When Hf2Zr4BC3 in C2 is calculated with PBEsol (remark: doubtful: it relaxed to a cell whose proportions differ from the given one's by over 8%), the density of states within about 0.4 eV of the Fermi level is 0.463 states/eV per atom, the shear modulus (Hill average) is 108.5 GPa, the Young's modulus (Hill average) is 267.1 GPa, the highest zone-centre vibration of the computed cell is 609.8 cm⁻¹, the energy of mixing from HfZr2C2 and HfZr2B2 in the Immm structure is -1.606 meV/atom and the Poisson's ratio (Hill average) is 0.231.
When CaZn2Al2 in Fmmm is calculated with SOGGA, the density of states within about 0.4 eV of the Fermi level is 0.352 states/eV per atom.
When Fe6Co3Ni in Amm2 is calculated with r2SCAN, the density of states within about 0.4 eV of the Fermi level is 0.627 states/eV per atom, the spin polarisation near the Fermi level is -58.10 %, the shear modulus (Hill average) is 91.88 GPa, the Young's modulus (Hill average) is 238.0 GPa, the highest zone-centre vibration of the computed cell is 323.6 cm⁻¹ and the largest spin moment on one atom is 2.929 μB.
We ran PBEsol on Ce4Mn4SiGe3 in I4mm (at 10 GPa) (remark: doubtful: two programs disagree under PBEsol) and found that its density of states within about 0.4 eV of the Fermi level is 1.776 states/eV per atom.
We ran mBEEF on Ta2TiCo9 in P-3m1 (biaxially strained by +1.5% in the (0001) plane) and found that its density of states within about 0.4 eV of the Fermi level is 0.749 states/eV per atom.
When Cd3FeCu2O6 in C2/m is calculated with AM05, the density of states within about 0.4 eV of the Fermi level is 0.255 states/eV per atom, the spin polarisation near the Fermi level is -46.65 % and the largest spin moment on one atom is 2.761 μB.
We ran r2SCAN on Co4Mn3NiB4 in Amm2 (remark: doubtful) and found that its density of states within about 0.4 eV of the Fermi level is 0.419 states/eV per atom, its spin polarisation near the Fermi level is 6.49 %, its highest zone-centre vibration of the computed cell is 575.0 cm⁻¹, its largest spin moment on one atom is 3.034 μB and its energy of mixing from CoNiB and CoMnB in the Fmmm structure is -48.43 meV/atom.
We ran PBEsol on Co6ZnGaSi4 in P6/mmm and found that its density of states within about 0.4 eV of the Fermi level is 0.801 states/eV per atom, its spin polarisation near the Fermi level is -10.22 %, its shear modulus (Hill average) is 105.8 GPa, its Young's modulus (Hill average) is 267.2 GPa, its elastic constant C11 is 325.7 GPa and its elastic constant C12 is 121.6 GPa.
When Co3Ni in P-6m2 is calculated with SOGGA11, the density of states within about 0.4 eV of the Fermi level is 1.210 states/eV per atom, the spin polarisation near the Fermi level is -61.71 % and the largest spin moment on one atom is 1.651 μB.
We ran r²SCAN+rVV10 on MnRhBi in F-43m and found that its density of states within about 0.4 eV of the Fermi level is 0.630 states/eV per atom, its spin polarisation near the Fermi level is 0.49 % and its largest spin moment on one atom is 4.130 μB.
We ran PBEsol+SOC on Zr3Pt6Fe2Co in C2/m and found that its density of states within about 0.4 eV of the Fermi level is 0.626 states/eV per atom, its largest spin moment on one atom is 2.103 μB and its largest orbital moment on one atom, in size is 0.052 μB.
We ran HISS on TaNbNi4Al6 in I4/mmm and found that its density of states within about 0.4 eV of the Fermi level is 0.262 states/eV per atom.